Ho2Fe4Si5 in Ibam, #72 by PBE → volume per atom 14.3 Å3/atom